Calculated properties

ScBe3As3 [R-3] by DFT (r2SCAN) → density ρ 4.25 g/cm3, cohesive energy of the solid 4.04 eV/atom
vanadium diphosphide [C2/m] by DFT (r2SCAN) → density ρ 4.59 g/cm3, E_compound − E_competing phases -4 meV atom⁻¹, cohesive energy of the solid 4.47 eV/atom, total DOS at the Fermi energy 0.11 per eV per atom; vs experiment: density 4.557 g/cm³ (X-ray)
CaCuSb [P6_3/mmc] by DFT-PBE → density ρ 5.26 g/cm3, E_compound − E_competing phases -64 meV atom⁻¹, cohesive energy of the solid 3.39 eV/atom, total DOS at the Fermi energy 0.06 per eV per atom
cobalt diboride [Pnma] by DFT (r2SCAN) → density ρ 6.18 g/cm3, E_compound − E_competing phases 147 meV atom⁻¹, cohesive energy of the solid 5.75 eV/atom, total DOS at the Fermi energy 0.32 per eV per atom
KNa3FeO3 [Cmc2_1] by DFT (r2SCAN) → density ρ 2.42 g/cm3, E_compound − E_competing phases 49 meV atom⁻¹, cohesive energy of the solid 3.59 eV/atom
Ca3NiCrO6 [R-3c] by DFT (r2SCAN) → density ρ 4.31 g/cm3, cohesive energy of the solid 5.44 eV/atom
RbKLaNbO5 [P4/nmm] by DFT (r2SCAN) → density ρ 4.62 g/cm3, cohesive energy of the solid 5.80 eV/atom
CaLa2ZrO6 [P2_1/c] by DFT (r2SCAN) → density ρ 5.75 g/cm3, cohesive energy of the solid 6.92 eV/atom
Cs4SrV2O8 [C2] by DFT-PBE → density ρ 4.26 g/cm3, E_compound − E_competing phases 2 meV atom⁻¹, cohesive energy of the solid 5.03 eV/atom
SrFe2Se4 [I4/m] by r²SCAN+rVV10 → density ρ 4.95 g/cm3, E_compound − E_competing phases 27 meV atom⁻¹, cohesive energy of the solid 4.14 eV/atom
BGGS [P1], without spin polarization by r²SCAN+rVV10 → density ρ 3.90 g/cm3, cohesive energy of the solid 4.20 eV/atom; vs experiment: BaGa2GeS6 (trigonal, R3): density 3.89 g/cm³ (X-ray density)
Y6Fe9Co4Sb [I4/mcm] by DFT (r2SCAN) → density ρ 6.41 g/cm3, E_compound − E_competing phases 34 meV atom⁻¹, cohesive energy of the solid 4.63 eV/atom, total DOS at the Fermi energy 0.57 per eV per atom
RbFeTe2 [C2/m] by r²SCAN+rVV10 → density ρ 4.79 g/cm3, E_compound − E_competing phases 9 meV atom⁻¹, cohesive energy of the solid 3.31 eV/atom
SrIrBe [P6_3/mmc] by DFT (r2SCAN) → density ρ 8.00 g/cm3, cohesive energy of the solid 4.53 eV/atom, total DOS at the Fermi energy 0.39 per eV per atom
Cs3Ni2O4 [Cmcm] by r²SCAN+rVV10 → density ρ 5.59 g/cm3, E_compound − E_competing phases -7 meV atom⁻¹, cohesive energy of the solid 4.02 eV/atom, total DOS at the Fermi energy 0.42 per eV per atom
CaMn3Pt4O12 [Im-3] by DFT (r2SCAN) → density ρ 8.76 g/cm3, E_compound − E_competing phases 246 meV atom⁻¹, cohesive energy of the solid 4.71 eV/atom, total DOS at the Fermi energy 0.15 per eV per atom
HgIBr [Pnma] by r²SCAN+D4 → density ρ 6.08 g/cm3
BaPtP [P213] by DFT (r2SCAN) → density ρ 8.51 g/cm3, cohesive energy of the solid 4.96 eV/atom, total DOS at the Fermi energy 0.31 per eV per atom
Mg2Pt [I4/mcm] by DFT-PBE → density ρ 7.03 g/cm3, cohesive energy of the solid 3.54 eV/atom, total DOS at the Fermi energy 0.27 per eV per atom
lithium monosilicide [I4_1/amd] by DFT (r2SCAN) → density ρ 2.08 g/cm3, E_compound − E_competing phases 81 meV atom⁻¹, cohesive energy of the solid 3.25 eV/atom, total DOS at the Fermi energy 0.20 per eV per atom; vs experiment: LiSi (I41/a): density 1.852 g/cm³
LiLa3Se5 [P6_3/mcm] by DFT (r2SCAN) → density ρ 5.95 g/cm3, cohesive energy of the solid 5.05 eV/atom
W2Os5B4 [R-3m] by DFT-PBE → density ρ 17.34 g/cm3, E_compound − E_competing phases 82 meV atom⁻¹, cohesive energy of the solid 7.76 eV/atom, total DOS at the Fermi energy 0.38 per eV per atom
BaFeH8 [P4/nmm] by DFT (r2SCAN) → density ρ 3.62 g/cm3, E_compound − E_competing phases 8 meV atom⁻¹, cohesive energy of the solid 2.78 eV/atom
alpha-quartz-type aluminum phosphate by DFT (r2SCAN) → density ρ 2.62 g/cm3, E_compound − E_competing phases -81 meV atom⁻¹, cohesive energy of the solid 5.90 eV/atom; vs experiment: density 2.64 g/cm³ (berlinite)
platinum(II,IV) oxide [Pm-3n] by DFT (r2SCAN) → density ρ 12.32 g/cm3, E_compound − E_competing phases -40 meV atom⁻¹, cohesive energy of the solid 4.63 eV/atom, total DOS at the Fermi energy 0.61 per eV per atom; vs experiment: Pt3O4 (cubic): density 12.3 g/cm³
FeNiAs4 [P2/m] by DFT (r2SCAN) → density ρ 7.29 g/cm3, E_compound − E_competing phases -8 meV atom⁻¹, cohesive energy of the solid 3.68 eV/atom, total DOS at the Fermi energy 0.18 per eV per atom; vs experiment: Fe0.5Ni0.5As2 (alloy, loellingite, Pnnm): density 7.28 g/cm³
Li7N2F [R3m] by DFT (r2SCAN) → density ρ 1.72 g/cm3, E_compound − E_competing phases 74 meV atom⁻¹, cohesive energy of the solid 3.07 eV/atom
Mg6Ni2Sn [Immm] by DFT (r2SCAN) → density ρ 3.69 g/cm3, E_compound − E_competing phases 58 meV atom⁻¹, cohesive energy of the solid 2.65 eV/atom, total DOS at the Fermi energy 0.41 per eV per atom
θ-alumina [C2/m] by DFT (r2SCAN) → density ρ 3.62 g/cm3, E_compound − E_competing phases 20 meV atom⁻¹, cohesive energy of the solid 6.43 eV/atom; vs experiment: density 3600 kg/m³ (θ, approximate value); Al2O3 (phase not stated): cohesive energy 3076 kJ/mol (298 K, enthalpy of atomisation at 298.15 K)
iron(III) tantalate [P2/c] by r²SCAN+U → density ρ 7.61 g/cm3, E_compound − E_competing phases -19 meV atom⁻¹
CaMg2Si2 [P4/mmm], no spin by DFT (r2SCAN) → density ρ 2.26 g/cm3, cohesive energy of the solid 3.29 eV/atom, total DOS at the Fermi energy 0.28 per eV per atom
arsenic trioxide [C2] by r²SCAN+D4 → density ρ 3.92 g/cm3; vs experiment: As2O3 (arsenolite, Fd-3m): density 3.86 g/cm³ (298 K)